[r2SCAN+U fit to orders] VMoO₃ [R3c, No. 161], transition: Néel: Néel temperature in the mean-field approximation from a fit to the energies of magnetic configurations = 545 K, θCW (fit to energies of magnetic configurations) = -513 K, magnon band width W_mag (fit to spin configurations) = 122 meV, magnon velocity from energy mapping = 32.2 km s⁻¹
[r2SCAN+U fit to orders] FeSbO4 [I41md], transition: Néel: Néel temperature in the mean-field approximation from a fit to the energies of magnetic configurations = 337 K, θCW (fit to energies of magnetic configurations) = -495 K, magnon band width W_mag (fit to spin configurations) = 37 meV, magnon velocity from energy mapping = 10.7 km s⁻¹